- InAl3N4 (R3m), (11-20) surface plane, 4.8 Å film: HSEsol+SOC calculated band gap 1.99 eV
- LaZnSi (P-6m2): HSE06 calculated band gap 0.00 eV
- YTiCu2Pd4 (Pmm2): HSE06 calculated band gap 0.00 eV
- InAlSb2 (R3m), (11-20) surface plane, 6.7 Å film: HSE06@PBE calculated band gap 0.66 eV
- Al2SSe2 (Cm): WC calculated band gap 2.19 eV
- Mo2RuNi (I4/mmm), (100) surface, 7.6 Å film: r2SCAN calculated band gap 0.00 eV
- ZrV2B2 (I4/mmm), (100) surface, 6.8 Å film: HSE06 calculated band gap 0.00 eV
- HfTiO4 (P2/c): r²SCAN0 (remark: doubtful: the cells may differ in a second way, such as a distortion that only some of them made, so their differences needn't come from the stated change) calculated band gap 5.99 eV; vs observed: HfTiO4 (orthorhombic, Pbcn): optical gap = 3.42 eV (film, annealed, indirect allowed transition, XPS Hf:Ti 0.38:0.62, optical absorption)
- YSc2Te4 (C2/m), (001) surface plane, 19.2 Å film: HSE06 calculated band gap 0.00 eV
- CsGaH2 (P2_1/m): r²SCAN+D3(BJ) calculated band gap 1.18 eV
- IrCo7Ni2 (C2/m), (100) surface plane, 12.5 Å film: HSE06 calculated band gap 0.00 eV
- Mg2C (Fm-3m), (111) surface, 15.7 Å film: HSE12s calculated band gap 1.39 eV